DFT results

Task: estimate the PW91 result for WSe3 in P4/nmm, #129 (remark: doubtful: it includes the strain energy of another functional's geometry).
Answer: energy relative to the P4/ncc structure 244.2 meV/atom